Computed values

PBEsol on HSE06 geometries gives an oxygen monovacancy in rutile titania (charge +1, spin 1/2, about Cs symmetry, nucleus: Ti with 6 O at 1.99 to 2.05 Å, with the most spin) (remark: hardly checked against measurements for such a metal; the defect's images may have set the spin's place; much of the isotropic part may be the PAW potential's error; its structure isn't quite that of the measured centre; the orbital term is left out, and may be large) an isotropic hyperfine parameter a for ⁴⁷Ti of 13.4 MHz.